With DFT (r2SCAN), we obtain for Tm5S7 (C2/m, No. 12) a mean Tm Bader volume of 14.5 Å³ and a mean S Bader volume of 26.9 Å³.
Calculations on RbNiNpS3 (P2_1/m, No. 11) with r²SCAN+rVV10 yield a mean Rb Bader volume of 27.0 Å³, a mean Ni Bader volume of 12.6 Å³, a mean Np Bader volume of 19.4 Å³ and a mean S Bader volume of 29.8 Å³.
Calculations on C6H12N2NiO6 (P21) with r²SCAN+U+rVV10 yield a mean N Bader volume of 12.9 Å³, a mean H Bader volume of 4.4 Å³, a mean Ni Bader volume of 11.2 Å³, a mean C Bader volume of 6.2 Å³ and a mean O Bader volume of 15.9 Å³.
With DFT (r2SCAN), we obtain for Bi2Mo2O7(TeO3)2 (P-1, No. 2) a mean Bi Bader volume of 17.2 Å³, a mean Mo Bader volume of 9.1 Å³, a mean Te Bader volume of 17.4 Å³ and a mean O Bader volume of 13.9 Å³.
Calculations on CuAu3Zn8 (Fmmm, No. 69) with DFT (r2SCAN) yield a mean Cu Bader volume of 14.4 Å³, a mean Au Bader volume of 22.3 Å³ and a mean Zn Bader volume of 13.9 Å³.
Calculations on Ba2Pt4InSn (P-3m1, No. 164) with DFT (r2SCAN) yield a mean Ba Bader volume of 28.2 Å³, a mean Pt Bader volume of 26.6 Å³, a mean In Bader volume of 21.5 Å³ and a mean Sn Bader volume of 23.2 Å³.
Calculations on Fr2TlGdF6 (Fm-3m, No. 225) with DFT (r2SCAN) yield a mean Fr Bader volume of 42.3 Å³, a mean Tl Bader volume of 27.8 Å³, a mean Gd Bader volume of 14.4 Å³ and a mean F Bader volume of 17.8 Å³.
Calculations on Sc2W2C3 (C2/m, No. 12) with DFT (r2SCAN) yield a mean Sc Bader volume of 9.9 Å³, a mean W Bader volume of 16.5 Å³ and a mean C Bader volume of 12.8 Å³.
Calculations on C13H13AgN4O4S (P-1, No. 2) with r²SCAN+rVV10 yield a mean Ag Bader volume of 21.1 Å³, a mean C Bader volume of 9.8 Å³, a mean O Bader volume of 16.0 Å³, a mean N Bader volume of 11.5 Å³, a mean H Bader volume of 5.4 Å³ and a mean S Bader volume of 21.7 Å³.
With r²SCAN+U, we obtain for Li2CrV3O8 (C2/c, No. 15) a mean Li Bader volume of 3.1 Å³, a mean Cr Bader volume of 7.7 Å³, a mean V Bader volume of 7.1 Å³ and a mean O Bader volume of 13.2 Å³.
With DFT (r2SCAN), we obtain for Ca2Ag2Zn3 (C2/m, No. 12) a mean Ca Bader volume of 14.7 Å³, a mean Ag Bader volume of 26.5 Å³ and a mean Zn Bader volume of 20.6 Å³.
With r²SCAN+rVV10, we obtain for C15H16N2S (P-1) a mean C Bader volume of 10.4 Å³, a mean H Bader volume of 6.4 Å³, a mean N Bader volume of 13.3 Å³ and a mean S Bader volume of 31.4 Å³.